Calculated properties

Within r²SCAN-D4//ωB97X-D3(BJ), dissociative electron attachment to gas-phase YI₂ yielding I⁻ and YI (remark: not checked against measurements) is found to have a thermochemical onset at 0 K of 1.00 eV.

Within HSE06 ΔSCF on r²SCAN+rVV10 geometries, a Cl atom (in ClMoO2; bonded to Mo) of the adsorbed product of the step Si-H* + MoO2Cl2 → Si-MoO2Cl* + HCl on Si-terminated (0001) surface of 4H-SiC with one hydrogen atom adsorbed on each terminal Si (adsorbate coverage of 1.02 per nm²) (remark: not checked against measurements; the product may have lower forms) is found to have a ΔEB(Cl 2p3/2) relative to Mo-bonded Cl in MoO₂Cl₂ gas of -2.12 eV.